{"compound": "strontium aluminosilicate", "space_group": "P-3c1", "method": "HSE06", "calculated least direct gap [eV]": 6.57}